{"formula": "trinickel silicide in contact with hafnium oxide", "xc": "r2SCAN with HSE06 band edges", "remark": "a learned potential made the glass; doubtful", "p-type Schottky barrier [eV]": 3.68}